Ru₂GeSi in P4/mmm, at 8 GPa by DFT-PBE (remark: doubtful) -> density of states within about 0.2 eV of the Fermi level 0.144 states/eV per atom